Calculated properties

Calculations on AgIn4Sn4 (space group I-42m) with r²SCAN yield an average Bader volume per Ag atom of 20.9 Å³, an average Bader volume per In atom of 25.9 Å³ and an average Bader volume per Sn atom of 30.3 Å³. Calculations on Ag5 S4 Si1 (space group Pmmn) with r²SCAN yield an average Bader volume per Ag atom of 21.4 Å³, an average Bader volume per Si atom of 6.1 Å³ and an average Bader volume per S atom of 26.0 Å³. Calculations on O6 Rh1 Sr1 Te1 (space group P-31c) with r²SCAN yield an average Bader volume per Sr atom of 17.7 Å³, an average Bader volume per Rh atom of 11.1 Å³, an average Bader volume per Te atom of 8.8 Å³ and an average Bader volume per O atom of 14.9 Å³. Calculations on Cr2 Na2 Np1 S6 (space group C2/m) with r²SCAN yield an average Bader volume per Na atom of 9.5 Å³, an average Bader volume per Cr atom of 9.9 Å³, an average Bader volume per Np atom of 18.6 Å³ and an average Bader volume per S atom of 28.9 Å³.